Computed values

r2SCAN+rVV10 with HSE06 band edges gives a bilayer with tungsten disulfide on top of tin disulfide (remark: this method failed a lab check: barrier for holes) a VBO (SnS2 − WS2) of -1.52 eV. r2SCAN+rVV10 with HSE06 band edges gives tetragonal Y2BiO2(103) deposited on rhombohedral barium titanate (11-20) (remark: this method failed a lab check: a barrier's change between two metals on one substrate) an electron injection barrier of 0.253 eV and a hole injection barrier of 3.41 eV.